Simulation summary

PBEsol run on Cu2CdGeS3Te [No. 8], Pb_Cu center, 1 in 8 finished: energy of substitution = 1.07 eV
PET-MAD-S 1.6 (machine-learned potential) run on Rh2NiZn4 [No. 139], Ga_Zn center, 1 in 16 finished: energy of substitution = -0.54 eV